Calculated properties

With PET-MAD-S 1.6 (machine-learned potential), we obtain for Mg1 Pb1 Se1 Te1 (R3m, No. 160) a GH of 23.71 GPa, a VRH-averaged elastic modulus E of 60.71 GPa, a c11 of 77.64 GPa, a c12 of 31.53 GPa, a c13 of 30.96 GPa and a c33 of 72.88 GPa.